Compound	System	Theory	Remark	Loss of infrared intensity per cell, expressed as that of a single line of equal height [km/mol]
amorphous SiO2 surface model (OH coverage = 4.1 nm⁻²)	loss peak (mostly the O-H stretch of hydrogen-bonded OH bonded to Si) in the infrared difference spectrum (after less before, reacting groups only, field normal to the surface, 20 cm-1 line width) of the step O-H* + SiMe3(NC4H8) → O-SiMe2(NC4H8)* + CH4, 1.5 nm² supercell	r2SCAN+rVV10	not checked against measurements; one small patch, and a learned potential made the glass; the product may have lower forms	30